Calculated properties

amorphous Si oxynitride with 13% N by r²SCAN+rVV10 (remark: a learned potential made the glass) -> harmonic heat capacity (500 K) 0.967 J/(g K), harmonic heat capacity (600 K) 1.03 J/(g K)
amorphous C65B26N9 (2.382 g/cm3) by r²SCAN+rVV10 (remark: a learned potential made the glass) -> harmonic heat capacity (100 K) 0.145 J/(g K), harmonic heat capacity (150 K) 0.310 J/(g K), harmonic heat capacity (200 K) 0.491 J/(g K), harmonic heat capacity (250 K) 0.671 J/(g K), harmonic heat capacity (300 K) 0.840 J/(g K), harmonic heat capacity (400 K) 1.13 J/(g K)
amorphous 40.8Ta2O5-26.8SiO2-22.5TiO2-9.9HfO2 (mol%) by r²SCAN+rVV10 (remark: a learned potential made the glass) -> harmonic heat capacity (500 K) 0.423 J/(g K), harmonic heat capacity (600 K) 0.440 J/(g K)
amorphous 65.2HfO2-24.3GeO2-10.5Ta2O5 (mol%) by r²SCAN+rVV10 (remark: a learned potential made the glass) -> harmonic heat capacity (500 K) 0.359 J/(g K), harmonic heat capacity (600 K) 0.372 J/(g K)
amorphous 27.4Ga2O3-43MgO-20.7In2O3-8.9SnO2 (mol%) by r²SCAN+rVV10 (remark: a learned potential made the glass) -> harmonic heat capacity (100 K) 0.193 J/(g K), harmonic heat capacity (150 K) 0.295 J/(g K), harmonic heat capacity (200 K) 0.375 J/(g K), harmonic heat capacity (250 K) 0.435 J/(g K), harmonic heat capacity (300 K) 0.479 J/(g K), harmonic heat capacity (400 K) 0.533 J/(g K)
amorphous Ga23Se70Te7 by r²SCAN+rVV10 (remark: a learned potential made the glass) -> harmonic heat capacity (500 K) 0.305 J/(g K), harmonic heat capacity (600 K) 0.307 J/(g K)
amorphous Zr64Y36 oxide by r²SCAN+rVV10 (remark: a learned potential made the glass) -> harmonic heat capacity (100 K) 0.180 J/(g K), harmonic heat capacity (150 K) 0.283 J/(g K), harmonic heat capacity (200 K) 0.361 J/(g K), harmonic heat capacity (250 K) 0.416 J/(g K), harmonic heat capacity (300 K) 0.456 J/(g K), harmonic heat capacity (400 K) 0.505 J/(g K)
amorphous As31Ge12Sb9Se48 by r²SCAN+rVV10 (remark: a learned potential made the glass) -> harmonic heat capacity (100 K) 0.214 J/(g K), harmonic heat capacity (150 K) 0.256 J/(g K), harmonic heat capacity (200 K) 0.276 J/(g K), harmonic heat capacity (250 K) 0.287 J/(g K), harmonic heat capacity (300 K) 0.293 J/(g K), harmonic heat capacity (400 K) 0.300 J/(g K)